First-principles data

r²SCAN predicts that a complex of one arsenic vacancy and 2 fluorine atoms near the interface of Al$_{2}$O$_{3}$ on the cation-terminated In$_{0.5}$Ga$_{0.5}$As(001) surface (2.0 Å into the In$_{0.5}$Ga$_{0.5}$As from interface 1, its upper cation-terminated (001) face against Al$_{2}$O$_{3}$) (remark: one site in one model; a metastable level in HSE06; the same calculation in HSE06 missed its lab check) has a Fermi level position above the In$_{0.5}$Ga$_{0.5}$As VBM where the stable charge state changes between 0 and -1 of 0.16 eV.